First-principles data

0.25 ML O(hcp)/Ru(0001)-(2×2), B atom (bonded to 3 F, and to O of the surface) of intact adsorbed BF3, at a coverage of 0.99/nm² / r2SCAN ΔSCF on r2SCAN+rVV10 geometries (remark: not checked against measurements) / B 1s BE shift from B with 3 bonded F neighbors in BF3 vapor (WF of the adsorbate-free surface added): -4.48 eV / initial-state B 1s binding energy shift (vs. B bound to 3 F in gaseous BF3, work function of the adsorbate-free surface added): -1.01 eV / core-hole screening part of ΔEB(B 1s) relative to B coordinated by 3 F in BF3(g), with the adsorbate-free work function Φ added: -3.47 eV
reaction Ni(CH2CHCH2)(Cp)* + H* → Ni(Cp)* + CH3CHCH2* on Ni(111) / RPBE//rev-vdW-DF2 (remark: this method puts whole depositions too far uphill) / reaction energy for separately adsorbed reactants and products: -1.44 eV
Mo (space group Im-3m, no. 229), freestanding 0.73-nm-thick (111)-oriented thin film, 8 atomic planes, ordered array of 5.8 Cl adatoms per nm² on the upper surface, at 300 K, current flow in the [10-1] direction / PBEsol on rescaled r2SCAN geometries (remark: not checked against measurements) / ballistic Landauer conductance per unit width at μ − EF = -0.2 eV: 5.82 G₀/nm / ballistic Landauer conductance per unit width at μ − EF = -0.1 eV: 6.08 G₀/nm / ballistic Landauer conductance per unit width at μ − EF = +0.1 eV: 4.94 G₀/nm / ballistic Landauer conductance per unit width at μ − EF = +0.2 eV: 3.26 G₀/nm
amorphous Al2O3 with 7.2×10¹⁴ OH/cm², 1,3-diisopropylimidazol-2-ylidene adsorbed, lateral cell area: 2.22 nm² / HSE06-D3(BJ)//r2SCAN+rVV10 (remark: not checked against measurements; one patch of a glass that a learned potential made; the slab has a lower form) / ΔE_ads for the molecularly adsorbed state (negative = stable): -2.13 eV
ZrN (space group Fm-3m, no. 225), freestanding 0.69-nm-thick (100)-oriented thin film, 3-atomic-layer-thick film / DFT (r2SCAN) / separation of atomic planes 1 and 2 from the top after relaxation: 2.267 Å / separation of atomic planes 2 and 3 from the top after relaxation: 2.267 Å
bare (0001)-oriented cobalt surface, Cl atom (in Cl4Mo; bonded to Mo, and to 3 Co of the surface) of reacted MoCl5 (split into Cl4Mo (on Co) and Cl (on Co)), at a coverage of 1.19/nm² / r2SCAN+rVV10 (remark: other products may be lower) / d_Cl-Mo: 2.51 Å / minimum adsorbate–substrate bond length d(Cl–Co): 2.44 Å / max. Cl-Co bond length (adsorbate-substrate): 2.67 Å / height above the topmost non-hydrogen atom of the adsorbate-free surface: 2.1 Å
4H-SiC (space group P63mc), interstitial Ti, net spin 3 μB at charge +1 and 2 μB at charge 0 / DD-r2SCAN (remark: the spin is unsure) / generalised configuration coordinate offset ΔQ between the +1 and 0 charge states: 0.77 amu^½ Å / largest single-atom relaxation between charge states +1 and 0: 0.07 Å
elementary step SiH2Cl* → SiH2* + Cl* over the silicon-terminated (021) facet of C49-phase TiSi2 (axis convention a < c < b) / RPBE//rev-vdW-DF2 / forward activation barrier from the adsorbed reactant: 0.81 eV
V_O near the SiO2/Si(001) interface, model 3, within a-SiO2, 5.6 Å beyond interface 1, first shell of 2 Si / TASK (remark: one site in one model; shallow levels aren't counted) / stable charge q for EV ≤ EF ≤ EC of Si: 0.00 e
Sc-doped wurtzite AlN with Sc on 33.3% of cation sites, (0001)-oriented film at +2% epitaxial strain, biaxial, one Al32Sc16N48 special quasirandom structure, uniform switching through the hexagonal layered (h-BN-type) phase / HSE06 on r2SCAN+rVV10 geometries / calculated band gap (at the transition state): 2.5 eV
Ag at the Σ3 (112)[1-10] symmetric tilt grain boundary in fcc Cu, one solute atom per 0.63 nm² / DFT (r2SCAN) (remark: this method missed its lab check) / energy change on moving the solute from a substitutional site in bulk Cu to the most stable segregation site: -0.27 eV
amorphous InGaZnO4, O atom (of a hydroxyl; neighbours Zn at 2.03 Å (which has 4 O), In at 2.19 Å (5 O), Zn at 2.42 Å (5 O); H at 0.977 Å; 0.98 Å from the defect) at interstitial H (charge +1; as a hydroxyl; nearest metals Ga at 2.3 Å, Zn at 2.5 Å, Zn at 2.5 Å, In at 2.6 Å and Zn at 2.7 Å) / r2SCAN with half a core hole (remark: such values missed their lab check; a learned potential made the glass) / ΔE_onset (O K-edge XAS, relative to the same atom without the defect): 2.50 eV / ΔE_centroid (O K-edge XAS, relative to the same atom without the defect): 1.29 eV
CH3 adlayer on the Al-terminated RuAl(100) surface, simulation cell of 1.07 nm² in the surface plane / optB88-vdW//rev-vdW-DF2 (remark: not checked against measurements) / average adsorption energy per adsorbate at a coverage of 0.9 nm⁻² (negative if bound): -2.38 eV / average adsorption energy per adsorbate at a coverage of 2.8 nm⁻² (negative if bound): -2.36 eV / average adsorption energy per adsorbate at a coverage of 5.6 nm⁻² (negative if bound): -2.33 eV / average adsorption energy per adsorbate at a coverage of 6.5 nm⁻² (negative if bound): -2.28 eV / average adsorption energy per adsorbate at a coverage of 7.4 nm⁻² (negative if bound): -2.23 eV / average adsorption energy per adsorbate at a coverage of 8.4 nm⁻² (negative if bound): -2.15 eV
decomposition of surface-bound CHCHCHCCH to surface-bound CHCHCHC and CH on silicon-terminated CoSi2(111) / rev-vdW-DF2 (remark: not checked against measurements) / reaction energy for separately adsorbed reactants and products: 1.52 eV
the reaction SiCl* → Cl* + Si* on Si-terminated ZrSi2(021) (axes c < a < b) / RPBE//rev-vdW-DF2 (remark: not checked against measurements) / reaction energy for separately adsorbed reactants and products: -0.15 eV
bare Si(100), with buckled dimers (p(2×2)), Cl atom (in Cl2Sn; bonded to Sn, and to Si of the surface; one of 2 alike) of reacted SnCl4 (split into Cl2Sn (on Si) and 2 × Cl (on Si)), coverage 0.85 per nm² / PBEsol ΔSCF on r2SCAN+rVV10 geometries (remark: not checked against measurements; other products may be lower) / Cl 2p3/2 XPS chemical shift referenced to the Cl atom bonded to Sn in the free SnCl4 molecule: -2.08 eV
antipolar orthorhombic Pbca Hf0.25Zr0.75O2 with a cerium cation fraction of 6.25%, 0 GPa, Zr23Hf7Ce2O64 quasirandom supercell, single configuration / DFT (r2SCAN) / min(apc, bpc, cpc): 5.066 Å / second-longest pseudocubic lattice parameter: 5.116 Å / longest pseudocubic lattice parameter: 5.278 Å
fluorinated wurtzite ZnO(10-10), with 11.9 F per nm², Hf atom (in Cl3Hf; bonded to 3 Cl, and to 2 F and O of the surface) of reacted HfCl4 (split into Cl3Hf (on F, O and Zn) and Cl (on Zn)), at a coverage of 0.75/nm² / r2SCAN ΔSCF on r2SCAN+rVV10 geometries (remark: not checked against measurements; the surface is metastable, as it has a lower form; other products may be lower; less sure for a transition metal in a compound) / initial-state Hf 4f7/2 chemical shift referenced to Hf bonded to 4 Cl atoms in the free HfCl4 molecule: 0.89 eV
hydrogenated amorphous silicon carbide (a-SiC:H, 42 at.% H, Si40C44H60 cell), reaction Si-Si + NH3 → Si-NH2 + H-Si of one molecule with one Si-Si bond, single site chosen for a low-energy TS: bond length 2.47 Å, Si under attack bound to 3 C and 1 Si, departing Si bound to 3 C and 1 Si with angles of 101°, 110° and 119° to that bond / r2SCAN on r2SCAN+rVV10 geometries (remark: barely checked against measurements; the glass is a bond-switching model; probably about 0.2 eV too low, to judge by coupled cluster on molecules) / ETS (vs. free gas + empty glass): 1.79 eV / activation energy relative to the molecule's lowest-energy state next to the bond: 0.79 eV
single gas-phase pair of neutral Cs and Os atoms, lowest state found, E(AB) − E(A) − E(B) / scalar-relativistic CCSD(T) (remark: not checked against measurements; lacks spin-orbit coupling, which matters here) / interatomic potential at 2 Å: 2.860 eV / interatomic potential at 2.2 Å: 0.750 eV / interatomic potential at 2.4 Å: -0.381 eV / interatomic potential at 2.6 Å: -0.934 eV
a-SiO2 with OH coverage of 4.1 nm⁻², N atom (in a molecule with no bond to the surface; bonded to 2 C and Hf; one of 3 alike) of intact adsorbed HfCp(NMe2)3, at a coverage of 0.69/nm² / PBEsol ΔSCF on r2SCAN+rVV10 geometries (remark: its lab check passed, but had no case like this; one small patch, and a learned potential made the glass; the surface is metastable, as it has a lower form; at best metastable, as a reacted form is lower) / N 1s XPS peak position on a binding-energy scale zeroed at the adsorbate-free surface's vacuum level and calibrated with one measured line: 403.60 eV
substitutional Ga at a top-layer Al site of the Al/Rh-terminated RhAl(110) surface / r2SCAN+rVV10 on rescaled rev-vdW-DF2 geometries (remark: the same calculation in rev-vdW-DF2 missed its lab check on pure metals) / E_form(Ga_Al) with respect to GaH3(g) − 3/2 H2(g) and solid Al: -1.22 eV / solute segregation energy (zero at the corresponding site 4.3 Å deep, negative where this site is more stable): -0.51 eV
a-In-Ga-O (cation ratio In:Ga = 1:2), Ga atom (bonded to 5 O; 3.85 Å from the defect) at an O vacancy holding one H (charge +1; as H on metal; the missing O was bonded to 1 In and 2 Ga; nearest metals Ga at 1.9 Å, Ga at 2.0 Å, In at 2.3 Å, In at 3.3 Å and Ga at 3.5 Å) / DFT (r2SCAN) (remark: such values missed their lab check; a learned potential made the glass) / ⁷¹Ga C_Q: 12.0 MHz / asymmetry ηQ of the quadrupole coupling tensor: 0.62
gaseous HfF2(NMe2), name: (dimethylamido)difluorohafnium / binary-encounter-Bethe (BEB) theory on Hartree-Fock orbitals with an ωB97M-V threshold (remark: not checked against measurements; Hartree-Fock's electronic state may differ from DFT's) / total electron impact ionisation cross-section at 8 eV: 0.182 Å² / total electron impact ionisation cross-section at 10 eV: 0.566 Å² / total electron impact ionisation cross-section at 12 eV: 1.11 Å² / total electron impact ionisation cross-section at 15 eV: 1.94 Å² / total electron impact ionisation cross-section at 20 eV: 4.21 Å² / total electron impact ionisation cross-section at 30 eV: 8.18 Å²